Simulation summary

At the HSE06 level, a hydrogen interstitial defect paired with a fluorine atom occupying an oxygen lattice site in monoclinic hafnium oxide (P21/c) (charge +1, spin 1/2, on the O site with 3 Hf at a mean 2.08 Å, about C1 symmetry, nucleus: Hf with 7 O at 2.05 to 2.24 Å, 3.34 Å from the atom with the most spin) (remark: hardly checked against measurements for such a metal; this charge is never the stable one; the orbital term is left out, and may be large; the isotropic part lacks core polarization) shows a hafnium-177 hyperfine interaction tensor eigenvalue closest to zero of 16.9 MHz, a hafnium-177 hyperfine interaction tensor eigenvalue with the middle absolute value of 19.4 MHz and a ¹⁷⁷Hf HFC principal value A_ii (greatest in magnitude) of 19.6 MHz.